First-principles data

DFT (PBEsol) run on hexagonal K3Cl2Br [P-6m2], P-6m2-ordered, unlike-pair fraction 25% (remark: doubtful: it includes the strain energy of another functional's geometry) finished: energy relative to the P-6m2 ordering with 38% unlike pairs = -1.545 meV per atom